{"compound": "Co4HfZrGe4", "space_group": "Cmmm", "method": "GGA-PBE", "mean atomic volume [Å^3/atom]": 15}